Compound & System & Functional & Remark & Result \\
\hline
GaAs with an amorphous Hf$_{2}$La$_{2}$O$_{7}$ overlayer & - & r²SCAN with hybrid band edges & a learned potential made the glass; this method failed its lab check & conduction-band offset ΔE$_{c}$ (Hf$_{2}$La$_{2}$O$_{7}$ relative to GaAs) 1.934 eV; valence-band offset ΔE$_{v}$ (hole barrier) 2.599 eV \\
Pm$\bar{3}$m BaMoO$_{3}$(111)/Pnma SrCO$_{3}$(100) contact & - & r²SCAN+rVV10 with HSE06 band edges & this method failed a lab check: a barrier's change between two metals on one substrate & E$_{c}$ − E$_{F}$ at the interface 1.33 eV; E$_{F}$ − E$_{v}$ at the interface 5.07 eV \\
scheelite-type BaWO$_{4}$(101) with a Rh(111) overlayer & - & r²SCAN+rVV10 with HSE06 band edges & - & E$_{c}$ − E$_{F}$ at the interface 2.37 eV \\
Te replacing Si at the interface between C49-TiSi$_{2}$(131) and Si(111) & 1.3·10¹⁴ at./cm² & r2SCAN & an idealized interface; this method failed its lab check & electron SBH 0.31 eV; p-type SBH 0.47 eV \\
AlP(001) contacted by WSi$_{2}$ & - & r²SCAN with HSE06 band edges & this method failed a lab check: a barrier's change between two contacts on one III–V crystal; this method failed a lab check: a barrier's change between two nitrides or other such compounds on Si or Ge & E$_{c}$ − E$_{F}$ at the interface 0.75 eV; E$_{F}$ − E$_{v}$ at the interface 1.51 eV \\
Rh(001) on Bi2O3(010) (bismite structure) & - & r²SCAN+rVV10 with HSE06 band edges & - & E$_{c}$ − E$_{F}$ at the interface 1.44 eV \\
Fm$\bar{3}$m VN(100)/F$\bar{4}$3m CuBr(100) contact & - & r²SCAN+rVV10 with HSE06 band edges & this method failed a lab check: a barrier's change between two metals on one substrate & E$_{c}$ − E$_{F}$ at the interface 1.10 eV; E$_{F}$ − E$_{v}$ at the interface 1.08 eV \\
I4$_{1}$/amd Sn(101)/P$\bar{3}$m1 Sm$_{2}$O$_{2}$S(0001) contact & - & r²SCAN+rVV10 with HSE06 band edges & this method failed a lab check: a barrier's change between two metals on one substrate; 4f levels left out & E$_{c}$ − E$_{F}$ at the interface 1.12 eV; E$_{F}$ − E$_{v}$ at the interface 2.81 eV \\
amorphous Sr0.7Y0.3O1.15 on GaN & - & r²SCAN with hybrid band edges & a learned potential made the glass; this method failed a lab check: barrier for electrons & conduction-band offset ΔE$_{c}$ (Sr$_{0.7}$Y$_{0.3}$O$_{1.15}$ relative to GaN) 1.111 eV \\
monolayer ZrSe2 on Al(100) & - & r²SCAN+rVV10 with HSE06 band edges & this method failed a lab check: a barrier's change between two contacts, against spectra & E$_{c}$ − E$_{F}$ at the interface 0.261 eV; E$_{F}$ − E$_{v}$ at the interface 0.782 eV \\
wurtzite-type AlN(10$\bar{1}$0) with a Pt$_{3}$Sn(111) overlayer & - & r²SCAN+rVV10 with HSE06 band edges & - & E$_{c}$ − E$_{F}$ at the interface 3.52 eV \\
HfPt3 on InGaAs2(001) & - & r²SCAN with HSE06 band edges & this method failed its lab check & E$_{c}$ − E$_{F}$ at the interface -0.06 eV; E$_{F}$ − E$_{v}$ at the interface 0.57 eV \\
3C-SiC(110) contacted by YSb & - & r²SCAN with HSE06 band edges & this method failed its lab check & E$_{c}$ − E$_{F}$ at the interface 0.61 eV; E$_{F}$ − E$_{v}$ at the interface 1.61 eV \\
CdTe(110) contacted by HfN & - & r²SCAN with HSE06 band edges & this method failed a lab check: a barrier's change between two contacts on one III–V crystal; this method failed a lab check: a barrier's change between two nitrides or other such compounds on Si or Ge & E$_{c}$ − E$_{F}$ at the interface 0.72 eV; E$_{F}$ − E$_{v}$ at the interface 0.53 eV \\
Si(001) contacted by TiSi, with O segregated at the interface & - & r²SCAN with HSE06 band edges & this method failed its lab check & E$_{c}$ − E$_{F}$ at the interface 0.47 eV; E$_{F}$ − E$_{v}$ at the interface 0.65 eV \\
wurtzite-type AlN(11$\bar{2}$0) with a Sc(0001) overlayer & - & r²SCAN+rVV10 with HSE06 band edges & - & E$_{c}$ − E$_{F}$ at the interface 2.15 eV \\
diamond(001) contacted by YNi & - & r²SCAN with HSE06 band edges & this method failed its lab check & E$_{c}$ − E$_{F}$ at the interface 4.71 eV; E$_{F}$ − E$_{v}$ at the interface 0.58 eV \\
Be in place of Ga at the interface of Pd(001) on GaAs(001) & 1.56×10¹⁴ per cm² & r2SCAN & a nearly equal site gives another shift; a lone dopant may differ; an idealized interface; this method failed its lab check on Si and Ge & electron SBH 0.53 eV; p-type SBH 0.43 eV \\
P6/mmm BaAg$_{5}$(10$\bar{1}$0)/I$\bar{4}$2d CuBSe$_{2}$(110) contact & - & r²SCAN+rVV10 with HSE06 band edges & this method failed a lab check: a barrier's change between two metals on one substrate & E$_{c}$ − E$_{F}$ at the interface 1.25 eV; E$_{F}$ − E$_{v}$ at the interface 1.10 eV \\
Hf(0001) on Bi2O3(010) (bismite structure) & - & r²SCAN+rVV10 with HSE06 band edges & the interface didn't stay intact & E$_{c}$ − E$_{F}$ at the interface 0.84 eV \\
Ge(111) contacted by V$_{3}$B$_{2}$ & - & r²SCAN with HSE06 band edges & this method failed its lab check & E$_{c}$ − E$_{F}$ at the interface 0.66 eV; E$_{F}$ − E$_{v}$ at the interface -0.01 eV \\
NiSb on AlGaN2(000-1) & - & r²SCAN with HSE06 band edges & this method failed its lab check & E$_{c}$ − E$_{F}$ at the interface 1.91 eV; E$_{F}$ − E$_{v}$ at the interface 2.28 eV \\
Pm$\bar{3}$m HfRu(110)/Pca2$_{1}$ Bi$_{2}$MoO$_{6}$(100) contact & - & r²SCAN+rVV10 with HSE06 band edges & this method failed a lab check: a barrier's change between two metals on one substrate & E$_{c}$ − E$_{F}$ at the interface 0.26 eV; E$_{F}$ − E$_{v}$ at the interface 2.78 eV \\
Rh(110)/1L MoSSe (S side down) & - & r²SCAN+rVV10 with HSE06 band edges & this method failed a lab check: a barrier's change between two contacts, against spectra & E$_{c}$ − E$_{F}$ at the interface 0.71 eV; E$_{F}$ − E$_{v}$ at the interface 1.237 eV \\